Simulation summary

crystal; space group; theory; remark; magnetic moment per atom [μB/atom]
La2NiO4; P42/ncm; r²SCAN; -; 0.0
orthorhombic AlCu6O8; Immm, No. 71; r²SCAN; the magnetic order is undecided; 0.1
orthorhombic ordered Sc0.5In0.5N; Pmc2_1, No. 26; HSE; -; 0.0
orthorhombic Pt3Sc2Si5; Ibam, No. 72; r²SCAN; -; 0.0
pyrochlore Ta2Sn2O7; -; r²SCAN; -; 0.0
rhombohedral ScNaS2; R-3m, No. 166; r²SCAN; -; 0.0
rhombohedral Co7ZrY; R-3m, No. 166; r²SCAN; -; 1.1
orthorhombic AlSrSiN3; Pmn2_1, No. 31; r2SCAN+rVV10; -; 0.0
monoclinic Sc3AsTe; P2_1/m, No. 11; r2SCAN+rVV10; the magnetic order is undecided; 0.0
PmIrSi2; Cmcm; r²SCAN; 4f moments left out; 0.0
monoclinic Ni3CaSb2; C2/m, No. 12; r²SCAN; the magnetic order is undecided; 0.0
cubic NiSbTe; P2_13, No. 198; r²SCAN; -; 0.0
monoclinic Bi2AuPdBa; P2_1/m, No. 11; r2SCAN+rVV10; -; 0.0
PrNi2; Fd-3m; r²SCAN; 4f moments left out; 0.0
monoclinic Ga3PdZr3; C2/m, No. 12; r²SCAN; -; 0.0
monoclinic P2Te2O9; Cc, No. 9; HSE; -; 0.0